Calculated properties

Q: What does optB88-vdW//rev-vdW-DF2 give for the reaction Ru(CH3C(O)CHC(CH2)O)(acac)2* → Ru(acac)2* + CH3C(O)CHC(CH2)O* on Ru(0001) precovered with 15.7 Si per nm² (1.59 nm² cell, acac: acetylacetonate) (remark: this method puts whole depositions too far uphill; the search may have missed a lower arrangement of the layer)?
A: The reaction energy with each species adsorbed separately is -2.16 eV.